DFT results

MACE-MPA-0 (machine-learned potential) predicts that Sr2ZrPt3Sb4 [P-4m2, tetragonal] has a formation energy of -0.8 eV per atom.

HSE06+BSE gives SrNa2S2 [I4/mmm, tetragonal] a refractive index at 589 nm with excitons of 2.483.

EAM (force field) gives Ti4Mo [R-3m, rhombohedral] a volume of 17 Å³ per atom.

DFT-r2SCAN predicts that In4GaSb5 [I-4] has a formation energy of -0.2 eV per atom.